First-principles data

Q: What does rMS-RPBEl give for a substitutional Pb impurity at the In site (PbIn) in In1 Pd2 S3 (space group P-3m1) (1 in every 6 substituted)?
A: The density of states within about 0.4 eV of the Fermi energy is 0.429 states/eV per atom.